DFT results

SrMg2SnSi (space group I4mm)
functional: LDA
volume: 24.1 Å³ per atom

Ti5Mo3 (space group Pmm2)
functional: r²SCAN
volume: 16.4 Å³ per atom

HfTiNiSi2 (space group I-4m2), (100) surface plane, slab thickness = 5.7 Å
functional: r2SCAN+rVV10
calculated VBM–CBM gap: 0.00 eV

ordered InP0.8Sb0.2 (space group Cm), neutral antisite Sb on the In sublattice (Sb_In) (site 4 of 5), 30-atom cell, μ_i = μ_i(pure element)
functional: r²SCAN
E_f: 2.21 eV

Ba4Cu2Au (space group C2/m)
functional: r²SCAN
volume: 39.0 Å³ per atom

CaIn2Ir4Sn4 (space group I-42m)
functional: PBEsol
N(E) within ~0.4 eV of E_F: 0.221 states/eV per atom
Hill shear modulus: 70.03 GPa
E_VRH: 178.3 GPa
elastic tensor component C11: 228.3 GPa
elastic tensor component C12: 58.02 GPa
elastic tensor component C13: 91.74 GPa

La2MnIr3Si4 (space group P-4m2)
functional: r²SCAN
N(E) within ~0.4 eV of E_F: 0.594 states/eV per atom
spin polarisation near the Fermi level: -0.85 %
maximum site-projected spin moment: 3.522 μB

La2Ta2O5Se2 (space group I4/mmm)
functional: MACE-MPA-0 (machine-learned potential)
Hill shear modulus: 38.88 GPa
E_VRH: 100.2 GPa
elastic tensor component C11: 217.1 GPa
elastic tensor component C12: 70.12 GPa
elastic tensor component C13: 36.42 GPa
elastic tensor component C33: 82.70 GPa